compound; system; theory; remark; overall ΔE per removed atom [eV]
MnCl2(10-14); reaction Mn* + 2 Cl* + 2 Hacnac(g) → Mn vacancy + Mn(acnac)2(g) + 2 HCl(g) (acnac = 4-iminopent-2-en-2-olate) at a top Mn atom (originally bonded to 5 Cl), 1.58 nm² cell; HSE06-D3(BJ)//r²SCAN+rVV10; "r2SCAN+rVV10 missed its lab check on which materials etch; a structure isn't fully relaxed; another spin state is close in energy"; 3.83
β-PbF2(111); reaction Pb* + 2 F* + NH3(g) → Pb vacancy + PbF2(NH3)(g) at a top Pb atom (originally bonded to 7 F), 1.35 nm² cell; RPBE//r²SCAN+rVV10; "not checked against measurements; the vacancy's form may be peculiar to r2SCAN+rVV10"; 2.30